crystal  case  functional  d_min(Co-Rh) [Å]  net atomic charge of the Co solute from Bader analysis [e]  GB expansion along the plane normal, referenced to the clean GB [Å]  Co impurity moment [μ_B]
Co at the Σ7(321)[-111] symmetric tilt GB in fcc Rh  substituting for Rh, 1.23 solute atoms per nm²  r²SCAN  2.41  0.41  -0.04  2.11